Simulation summary

| Compound | Space group | Functional | Strongest IR peak position [cm⁻¹] | Intensity of the strongest IR band [km/mol] | Total IR intensity [km/mol] | Highest longitudinal-optic (LO) polar mode frequency [cm⁻¹] |
|---|---|---|---|---|---|---|
| Ca2BiSbO6 | R-3 | r2SCAN | 362 | 3176 | 9741 | 679 |
| BaAl2Te4 | I422 | r2SCAN+rVV10 and r2SCAN | 286 | 945 | 1823 | 331 |
| triclinic Y3AgO6 | No. 2 | r2SCAN | 331 | 1354 | 7936 | 655 |
| Na2GeO3 | Cmc21 | r2SCAN | 799 | 429 | 2270 | 868 |
| orthorhombic perovskite TbRhO3 | - | r2SCAN | 580 | 616 | 3097 | 648 |
| monoclinic Sr2Ti6O13 | No. 12 | r2SCAN+U and HSE06 | 603 | 5245 | 33629 | 920 |
| tetragonal Sr2ScO3Cl | No. 129 | r2SCAN | 314 | 1377 | 4871 | 716 |
| artroeite (PbAl(OH)2F3) | - | r2SCAN+rVV10 and r2SCAN | 3497 | 1844 | 6045 | 3565 |
| hexagonal Y3CuSiS7 | No. 173 | r2SCAN | 261 | 1557 | 5640 | 573 |
| monoclinic CsVP2S7 | No. 5 | r2SCAN and HSE06 | 592 | 950 | 4444 | 625 |
| Mo(PO4)F | C2/m | r2SCAN+U and HSE06 | 959 | 2896 | 8624 | 1238 |
| monoclinic YSbO4 | No. 14 | r2SCAN | 363 | 643 | 4900 | 796 |
| monoclinic Li2MnP2O7 | No. 14 | r2SCAN+U and HSE06 | 1091 | 858 | 7686 | 1225 |
| tetragonal BaCdSbF | No. 129 | r2SCAN+rVV10 and r2SCAN | 235 | 369 | 1198 | 309 |
| orthorhombic Ca5Ga2As6 | No. 55 | r2SCAN | 190 | 1025 | 4231 | 269 |
| cubic Na3PSe4 | No. 217 | r2SCAN | 411 | 730 | 1504 | 429 |